DFT results

a-SiO2 (4.1 OH/nm²), reaction O-H* + Mo(MeCp)(CO)2(NO) → O-Mo(CO)2(NO)* + MeCpH (Mo(MeCp)(CO)2(NO) = dicarbonyl(methylcyclopentadienyl)(nitrosyl)molybdenum), 1.45 nm² cell; optB88-vdW//r2SCAN+rVV10 (remark: r2SCAN+rVV10 missed its lab check on barriers; one patch of a glass that a learned potential made; the slab has a lower form); activation barrier (from the adsorbed state): 1.83 eV; transition-state energy (relative to the separated reactants): 0.43 eV
Cl-Si(100) surface (2×1, 1 Cl on each dimer atom), etch step (*Si)2(*SiCl)SiCl + HF(g) → (*Si)2(*SiCl)SiF + HCl(g) (HF replacing Cl), 1.18 nm² cell; RPBE//r2SCAN+rVV10 (remark: r2SCAN+rVV10 missed its lab check on barriers); activation barrier (from the adsorbed state): 1.23 eV; transition-state energy (relative to the separated reactants): 1.25 eV; reverse barrier (from the adsorbed products): 1.53 eV